Simulation summary

We ran ωB97M-V//r2SCAN+rVV10 on the reaction [C4H12NSi]* + Ru(C6H6)(chd) → [C4H12NSi]Ru(C6H6)* + chd (Ru(C6H6)(chd) = (benzene)(1,3-cyclohexadiene)ruthenium) at a full inhibitor layer of bis(dimethylamino)dimethylsilane (bound by SiMe2(NMe2)2 + H* → SiC4H12N* + C2H7N; 2.1 per nm²), less one molecule per cell, on amorphous SiO$_2$ surface with an OH density of 4.1 nm⁻² (1.45 nm² supercell) (remark: not checked against measurements; a spectator ligand has slipped on or left its metal; an unconfirmed saddle; one patch of a glass that a learned potential made; the reference layer relaxed to a lower form; the slab has a lower form) and found that its transition-state energy (relative to the separated reactants) is 1.98 eV and its activation barrier (from the adsorbed state) is 2.92 eV.